hexagonal nickel molybdenum oxide Ni₂Mo₃O₈ [P6₃mc], iron substituting for nickel (4-fold site), substituted fraction x = 1/4 by AM05 (remark: doubtful: a label or description may not fit the structure that was computed) => mean density of states in a window of roughly ±0.4 eV centred on E_F 0.387 states/eV per atom, spin polarization P close to the Fermi level -58.07 %, total magnetization of the cell 9.998 μB, largest on-site spin moment 3.673 μB